Within hybrid DFT (HSE06), antifluorite sodium oxide is found to have an ε_∞ of 2.68, a RI of 1.64, a birefringence Δn of 0.000, a sub-gap reflectivity R of 0.058 and an electronic contribution to the polarizability of 3.56 Å³ per formula unit. Within hybrid DFT (HSE06), MgCa2Sb2 in Cmc21 is found to have an ε_∞ of 9.12, a RI of 3.02, a birefringence Δn of 0.043, a sub-gap reflectivity R of 0.252 and an electronic contribution to the polarizability of 25.8 Å³ per formula unit. TaK3S4 in Pnma was studied in r2SCAN and r2SCAN+rVV10, where its ε_∞ equals 3.55, its ionic dielectric constant equals 4.25, its RI equals 1.88, its birefringence Δn equals 0.031, its sub-gap reflectivity R equals 0.094 and its electronic contribution to the polarizability equals 25.2 Å³ per formula unit. Within DFT (r2SCAN), magnesium tetraboride in Pnma is found to have an ε_∞ of 10.5, an ionic dielectric constant of 11.5, a RI of 3.25, a birefringence Δn of 0.568, a sub-gap reflectivity R of 0.280 and an electronic contribution to the polarizability of 8.07 Å³ per formula unit. molybdenum trioxide in Cmcm was studied in r2SCAN and r2SCAN+rVV10 (remark: has imaginary modes), where its ε_∞ equals 7.30, its RI equals 2.70, its birefringence Δn equals 1.153, its sub-gap reflectivity R equals 0.211, its electronic contribution to the polarizability equals 7.94 Å³ per formula unit and its highest polar LO phonon frequency equals 1071 cm^-1. In the lab, MoO3 (Pnma) shows an electronic permittivity of 5.31 and a refractive index of 2.3. Within r2SCAN+U and HSE06, Ba4CaMn2MoO12 in R3m is found to have an ε_∞ of 4.19, an ionic dielectric constant of 18.0, a RI of 2.05, a birefringence Δn of 0.148, a sub-gap reflectivity R of 0.118 and an electronic contribution to the polarizability of 35.4 Å³ per formula unit. KV(HPO3)2 in Cmc21 was studied in hybrid DFT (HSE06), where its ε_∞ equals 2.73, its RI equals 1.65, its birefringence Δn equals 0.142, its sub-gap reflectivity R equals 0.061 and its electronic contribution to the polarizability equals 13.2 Å³ per formula unit. Within DFT (r2SCAN), Li4SeO5 in C2/c is found to have an ε_∞ of 2.85, an ionic dielectric constant of 5.30, a RI of 1.69, a birefringence Δn of 0.070, a sub-gap reflectivity R of 0.066 and an electronic contribution to the polarizability of 8.75 Å³ per formula unit. Mn2La2O7 in Fd-3m was studied in hybrid DFT (HSE06), where its ε_∞ equals 6.73, its RI equals 2.59, its birefringence Δn equals 0.000, its sub-gap reflectivity R equals 0.197 and its electronic contribution to the polarizability equals 21.3 Å³ per formula unit. Within hybrid DFT (HSE06), Pt2SrS4 in P21/m is found to have an ε_∞ of 7.54, a RI of 2.75, a birefringence Δn of 0.358, a sub-gap reflectivity R of 0.217 and an electronic contribution to the polarizability of 24.7 Å³ per formula unit. Pr2SiO4CN2 in P-1 was studied in DFT (r2SCAN), where its ε_∞ equals 3.75, its ionic dielectric constant equals 8.14, its RI equals 1.94, its birefringence Δn equals 0.264, its sub-gap reflectivity R equals 0.102 and its electronic contribution to the polarizability equals 15.6 Å³ per formula unit. In2Pt2O7 in Fd-3m was studied in hybrid DFT (HSE06), where its ε_∞ equals 6.07, its RI equals 2.46, its birefringence Δn equals 0.000, its sub-gap reflectivity R equals 0.179 and its electronic contribution to the polarizability equals 18.7 Å³ per formula unit.